First-principles data

cubic ordered Mg₀.₇₅Hg₀.₂₅Se [No. 215], Li-on-Mg substitution, at the defect's most favorable μ limit; r2SCAN+rVV10 with HSE06 band edges; ΔHf (EF = E_VBM + Eg/2): 0.49 eV
cubic Sc2O3 [Ia-3], Mg on Sc's site next to a vacancy of Sc; DFT-r2SCAN (remark: Mg_Sc–v_Sc(+2) can rearrange into a lower defect; the host may rearrange around Mg_Sc–v_Sc(+2); Mg_Sc–v_Sc(+1) can rearrange into a lower defect; the host may rearrange around Mg_Sc–v_Sc(+1)); transition level ε(+2/+1) measured from the VBM: -0.19 eV
Bi₁.₄₂₉Sb₂.₅₇₁GeTe₇ [No. 164], random alloy; r2SCAN+rVV10; mean nearest-neighbour Bi–Te distance: 3.14 Å; mean nearest-neighbour Sb–Te distance: 3.09 Å
tetragonal CuMg₂AlSe₄ [No. 121]; DFT-r2SCAN; shortest Al–Se bond length: 2.40 Å; shortest Cu–Se bond length: 2.46 Å; shortest Mg–Se bond length: 2.56 Å
orthorhombic CaAuIn [No. 62], (100) surface plane, Ca-terminated, with In beneath; DFT-r2SCAN; vacuum work function: 2.8 eV
orthorhombic MgPd₂PtO₆ [No. 65]; r2SCAN with HSE06 band edges; p-type limit of EF − EV: -0.47 eV; depth of the n-type pinning level below EC: -0.05 eV
orthorhombic WO(PO₄) [No. 33], (010) surface plane, O₂P-terminated, with O beneath; r2SCAN+U; out-of-plane displacement of outer phosphorus atoms (positive away from the slab centre): -0.61 Å
Ru0.5Ag0.5 [P63/mmc], random alloy; DFT-r2SCAN; formation enthalpy: 0.5 eV per atom